1. Ta5Mo2, (001) film, about 14 Å thick ({310} on the underlying cubic axes): DFT (LDA) theoretical VBM–CBM gap 0.00 eV
2. Ta-Nb-Ni compound Ta2Nb3Ni (space group R-3m, no. 166): DFT-HSE06 theoretical VBM–CBM gap 0.00 eV